DFT results

harmonic transition-state theory on r2SCAN+rVV10//rev-vdW-DF2 run on Ir(CH2CHCH2)2* + H* → Ir(CH2CHCH2)* + CH3CHCH2* step on the (100) surface of Ir (remark: the same calculation in rev-vdW-DF2 missed its lab check on barriers; only an estimate, as no saddle converged) finished: log10 of the forward reaction rate per site in s⁻¹ at unit coverages and 200 °C = -1.5, log10 of the forward reaction rate per site in s⁻¹ at unit coverages and 300 °C = 1.1, log10 of the forward reaction rate per site in s⁻¹ at unit coverages and 400 °C = 2.9, log10 of the reverse rate coefficient in s⁻¹ per surface site at 300 °C, for unit coverages of the reacting species = 5.3
harmonic transition-state theory on RPBE//rev-vdW-DF2 run on reaction RhO(MeCp)* → Rh(MeCp)* + O* on Rh(100) (remark: a bond is so stretched that an adsorbate may be little more than its pieces) finished: log10 k_fwd (s⁻¹) at 200 °C = 7.8, log10 k_fwd (s⁻¹) at 300 °C = 8.6, log10 k_fwd (s⁻¹) at 400 °C = 9.1
harmonic transition-state theory on RPBE//rev-vdW-DF2 run on (CH3)2NNH2* dissociation to CH3N(CH2)NH2* and H* on Ru(0001) with 1.9 preadsorbed methylcyclopentadienyl groups per nm², 1.59 nm² cell (remark: may be too fast, as any rise to the separated fragments isn't counted; the reactant is unbound in this method, so this means little) finished: log10 k_fwd (s⁻¹) at 200 °C = 5.7, log10 k_fwd (s⁻¹) at 300 °C = 6.9, log10 k_fwd (s⁻¹) at 400 °C = 7.8
harmonic transition-state theory on rev-vdW-DF2 run on loss of one H atom from adsorbed CH3O to the Al/Ru-terminated RuAl(110) surface, leaving HCHO* and H* (remark: this method missed its lab check on barriers) finished: log10 k_fwd (s⁻¹) at 200 °C = 6.8, log10 k_fwd (s⁻¹) at 300 °C = 7.8, log10 k_fwd (s⁻¹) at 400 °C = 8.5, log10 of the reverse rate coefficient in s⁻¹ per surface site at 300 °C, for unit coverages of the reacting species = 5.4